Calculations on the reaction Ru(cymene)(chd)* → Ru(cyclo[CH2CHCHCHCHCH])(cymene)* + H* on Ru(0001) precovered with 5.7 NH per nm² (1.59 nm² cell, chd: 1,3-cyclohexadiene, cymene: p-cymene) with r2SCAN+rVV10//rev-vdW-DF2 (remark: the same calculation in rev-vdW-DF2 missed its lab check on clean surfaces' barriers) yield an activation barrier from the adsorbed reactant of 0.84 eV.